Calculated properties

rev-vdW-DF2 run on SiF(CH₃)₃/Pt(111) adsorption system (remark: this method missed its lab check on binding energies) finished: adsorption Gibbs free energy ΔG_ads(T, p) at T = 200 °C and p = 10 Pa, harmonic approximation = 0.62 eV, adsorption Gibbs free energy ΔG_ads(T, p) at T = 300 °C and p = 10 Pa, harmonic approximation = 0.85 eV, adsorption Gibbs free energy ΔG_ads(T, p) at T = 400 °C and p = 10 Pa, harmonic approximation = 1.07 eV
HSE06 run on alpha-Al₂O₃, Hᵢ-Hᵢ associate, charge -1, spin 1/2, about C1 symmetry, nucleus: H with 2 Al at 1.91 to 1.94 Å and 6 O at 2.01 to 2.05 Å, part of the defect and with the most spin (remark: this charge is never the stable one) finished: ¹H isotropic hyperfine coupling constant = 1413 MHz, ¹H anisotropic hyperfine constant b (A∥ = a + 2b) = 8.31 MHz, spin-up minus spin-down electron count in the atom's Voronoi cell = 0.656 electrons, s-orbital spin population in the atom's PAW sphere = 0.367 electrons, p-orbital spin population in the atom's PAW sphere = 0.001 electrons
r²SCAN-D4//ωB97X-D3(BJ) run on gas-phase dissociation Si(NMe2)(OMe)2 → Si(NMe2)(OMe) + OCH3 (remark: not checked against measurements) finished: ΔE_diss(0 K) = 2.80 eV
ωB97M-V/SMD//B3LYP-D4 run on formation of HBr and SiH₃F from HF and SiH₃Br in aqueous solution, 1 M in pure H2O, no dissociation, no explicit solvent waters (remark: checked against only a few measurements; the continuum hydrates HF too weakly) finished: Gibbs free energy of reaction at 25 °C = -27.8 kJ/mol, ΔE_elec of reaction = -22.7 kJ/mol
ωB97M-V/SMD//B3LYP-D4 with no outer waters run on ZnCl₃(OH)²⁻ (aq), tetrahedral shape, 2S + 1 = 1 finished: highest occupied MO energy = -9.489 eV, LUMO energy (may be a diffuse state) = 0.962 eV, implicit-solvent free energy of solvation = -758.6 kJ/mol, dipole moment about the center of mass = 1.85 D
ωB97X-D3(BJ) run on gaseous MoF(OH), name: fluoro(hydroxo)molybdenum finished: Mo–F separation = 1.893 Å, Mo–O separation = 1.896 Å, F–Mo–O angle = 136 deg
r²SCAN+rVV10 run on Ru(0001) fully covered with fcc-site H, C atom (in C11H24N3Zr, which has no bond to the surface; bonded to 3 H and N; C-N 1.45 Å; one of 5 alike) of reacted ZrCp(NMe2)3 (turned into C11H24N3Zr (with H from the slab, with no bond to the surface)), surface concentration Γ = 0.99 nm⁻² (remark: other products may be lower) finished: smallest bond length d(C–H) = 1.10 Å, largest bonded C–H distance = 1.11 Å, height z (z = 0 at the top heavy atom of the adsorbate-free surface) = 3.9 Å
one-shot HSE06 on r²SCAN+rVV10 orbitals and geometries run on free-standing (110) film of 11 cation layers cut from zinc blende (F-43m) ZnO, indices based on a 4.5 × 4.5 × 4.5 Å unit cell, bare surfaces (remark: not checked against measurements; the k-mesh can miss a band edge) finished: ionization energy averaged over both surfaces = 7.20 eV, mean electron affinity of the two faces = 4.60 eV, computed energy band gap (counting any surface states) = 2.59 eV
r²SCAN+rVV10 run on HfO₂:(Al,Ta) in the polar Pca2₁ phase, on 6.25% and 6.25% of cation sites respectively, coherently strained (001) film, -2% biaxial, disorder represented by one Hf₂₈Al₂Ta₂O₆₄ quasirandom cell, single ferroelectric domain, 1-axis long, 3-axis parallel to the fluorite-referenced polarization finished: piezoelectric tensor component e33 at fixed internal coordinates = 0.62 C m⁻², ionic contribution to the piezoelectric coefficient e33 = -1.45 C m⁻², clamped-ion elastic stiffness C33 = 474 GPa
HSE06 on r²SCAN geometries run on amorphous phase of In-Ga-Zn-O with 4:1:1 cation stoichiometry, In atom (bonded to 6 O; 3.83 Å from the defect) at an O vacancy (charge 0; the missing O was bonded to 3 In and 1 Zn; nearest metals In at 1.9 Å, In at 2.0 Å, In at 2.4 Å, Zn at 2.7 Å and Ga at 3.6 Å) (remark: such values missed their lab check, which had only other elements; a learned potential made the glass; it may ionize in a larger cell) finished: ¹¹⁵In nuclear quadrupole coupling constant (C_Q) = 192 MHz
ωB97M-V//ωB97X-D3(BJ) run on the gas-phase abstraction Ru(dmpd)2 + CH3 → Ru(CH3C(CH2)CHC(CH2)CH2)(dmpd) + CH4, dmpd: 2,4-dimethylpentadienyl finished: κ_Eckart (highest TS, 100 °C) = 9.2, κ_Eckart (highest TS, 200 °C) = 3.6, κ_Eckart (highest TS, 300 °C) = 2.4, κ_Eckart (highest TS, 400 °C) = 1.9
r²SCAN+rVV10 run on substrate-free Hf₀.₅Zr₀.₅O₂ film with a thickness of 8 cation layers, cut parallel to the (011) plane of the polar Pca21 crystal, polar axis c, Hf and Zr in alternate planes, with 1 × (O²⁻ added on the positive face and O²⁻ taken off on the negative face) per 37 Å² cell (remark: not checked against measurements; it may have no barrier to the lower form; only metastable) finished: vacuum level offset ΔE_vac (positive polar face minus negative polar face) = 1.46 eV
optB88-vdW//PBE0-D3(BJ) run on gas-phase reaction BH2Br → BH2 + Br (remark: not checked against measurements) finished: ΔHr(T = 298 K) = 436.9 kJ/mol
dielectric-dependent r²SCAN hybrid on r²SCAN geometries run on AlN in No. 186, TED, Burgers vector 1/3⟨11-20⟩, line along [0001], glide plane (1-100), core structure: open 10 ring, dipole array with cores 18 Å apart (remark: not checked against measurements) finished: E/L (core + elastic) = 2.933 eV/Å
PBEsol at r²SCAN's lattice run on Si, As(Si)-Siᵢ associate, charge +1, C1 but nearly Cs symmetry, atom: the defect's Si, with 6 Si and 1 As as neighbours (remark: the structure may be metastable in r2SCAN; further local modes may be missing) finished: highest local vibrational mode (LVM) frequency with only this atom allowed to move (64-site supercell, single-k-point sampling) = 343 cm-1
LAK run on Li₅Ni₃N₃ in No. 189, after r2SCAN structural relaxation finished: vF (Fermi-surface average) = 6.16 ×10⁵ m/s